crystal & symmetry & case & functional & remark & result & experiment \\
\hline
amorphous AlF3 & - & reaction Al* + CO(g) → Al(CO)* at a top Al atom (originally bonded to 5 F), 1.39 nm² cell & ωB97M-V//r2SCAN+rVV10 & not checked against measurements; a state may be metastable; one site of one small amorphous model & reaction energy of the ligand's uptake -0.02 eV & - \\
(0001) facet of LaF$_{3}$ & - & ligand transfer F* + BF2Cl → Cl* + BF3, which hands Cl to a top La atom (originally bonded to 9 F), in-plane supercell area: 1.33 nm2 & ωB97M-V//r2SCAN+rVV10 & not checked against measurements & adsorption energy before reaction (negative if bound) -1.37 eV; reaction energy from the separated reactants to the separated products -0.86 eV; E(adsorbed products) − E(separated reactants) -1.31 eV; reaction energy of the product desorption step 0.45 eV & - \\
amorphous 1:3:2 indium-gallium-zinc oxide & - & metal with a share of the trapped electrons at an O vacancy holding one H (charge -1; with two electrons trapped on metals) & r²SCAN & such values missed their lab check; a learned potential made the glass; some sites may ionize in a larger cell; some sites aren't minima in HSE06; some sites include a lasting rearrangement of the glass; most sites are probably less stable than at charge +1 & arithmetic mean of the unsigned ⁷¹Ga quadrupole couplings C_Q (eQV_zz/h) at 22 such gallium sites 22.8 MHz; smallest absolute ⁷¹Ga NQCC (C_Q) across 22 sites where that atom is Ga 12.8 MHz; greatest absolute value of e²qQ/h (C_Q) for ⁷¹Ga among 22 such sites occupied by gallium 43.1 MHz; 1σ width of the distribution of ⁷¹Ga quadrupolar coupling magnitudes C_Q over 22 sites where that atom is gallium 7.1 MHz & - \\
CH3C(CH)NC(CH2)NC(CH2)CH3 adsorbed on Al/Cu-terminated η2-CuAl(001) (axes b < c < a) & - & - & r2SCAN+rVV10//rev-vdW-DF2 & the same calculation in rev-vdW-DF2 missed its lab check & ΔE$_{form}$ with CH$_{4}$, NH$_{3}$ and H$_{2}$ gases as the energy reference 8.24 eV & - \\
bare a-Al$_{2}$O$_{3}$ surface & - & Cl atom (bonded to Ti, and to Al of the surface; one of 2 alike) of intact adsorbed TiCl4, surface coverage 0.90 nm⁻² & HSE06 ΔSCF on r2SCAN+rVV10 geometries & its lab check passed, but had no case like this; one small patch, and a learned potential made the glass; at best metastable, as a reacted form is lower & Cl 2p3/2 core-level binding energy (CLBE, from the surface's pre-adsorption vacuum level, aligned to one measured peak) 205.38 eV & - \\
monoclinic indium gallium zinc oxide InGaZnO$_{4}$ & P2/m & ($\mathrm{N_{O}}$–$\mathrm{V_{Zn}}$) defect complex, cations ordered, O site, first shell of 2 Ga + 2 Zn with mean distance 2.03 Å, m$_{tot}$ = 0 μB at q = -1 and 1 μB at q = -2, metastable (not lowest-energy) state at q = -1 & r2SCAN + one-dimensional multiphonon theory with HSE06 coupling & one charge is never the lowest (negative U); a lower electronic state was found; such values missed their lab check badly, and real capture can be far faster & direct MPE electron capture cross section at 300 K (initial charge -1) 1.3e-22 cm² & - \\
Si & - & $\mathrm{Ir_{Si}}$ center, M$_{tot}$ = 0 μ_B at q = +1, M$_{tot}$ = 1 μ_B at q = 0 & DD-r2SCAN & - & (+1/0) CTL above the VBM 0.58 eV; (+1/0) CTL below the CBM 0.57 eV & Si (Fd-3m): defect level below the conduction band = 0.62 eV (for Ir, donor, substitutional, DLTS) \\
amorphous ternary oxide containing indium and gallium in a mole ratio of 2 to 1 & - & O atom (bonded to 3 In and 1 Ga at 1.98 to 2.32 Å), quenched structure 8, no defects & r²SCAN & such values missed their lab check; a learned potential made the glass & C_Q(¹⁷O) 3.03 MHz; EFG tensor asymmetry 0.78 & - \\